First-principles data

GGA-PBE run on InGa3Al2N6 (Cm) finished: average bond length from N to its 4 closest atoms = 1.987 Å
GGA-PBEsol run on Nb4C4N (Cm) finished: average bond length from N to its 4 closest atoms = 2.170 Å, average bond length from C to its 4 closest atoms = 2.172 Å
GGA-PBEsol run on ordered Ga1.5Al0.5AsN (Pm, no. 6) finished: average bond length from N to its 4 closest atoms = 1.999 Å, average bond length from As to its 4 closest atoms = 2.413 Å
GGA-PBEsol run on Ga2AlAs2N (Pm) finished: average bond length from N to its 4 closest atoms = 2.048 Å, average bond length from As to its 4 closest atoms = 2.407 Å
LDA run on B4P3N (Cm, no. 8) finished: average bond length from N to its 4 closest atoms = 1.709 Å, average bond length from P to its 4 closest atoms = 1.915 Å
GGA-PBEsol run on InGa2AlPN3 (Pm) finished: average bond length from N to its 4 closest atoms = 2.041 Å, average bond length from P to its 4 closest atoms = 2.321 Å
GGA-PBEsol run on InGa2Al3N6 (Cm) finished: average bond length from N to its 4 closest atoms = 1.959 Å
GGA-PBEsol run on ordered In0.375Ga0.25Al0.375N (Cm, no. 8) finished: average bond length from N to its 4 closest atoms = 2.013 Å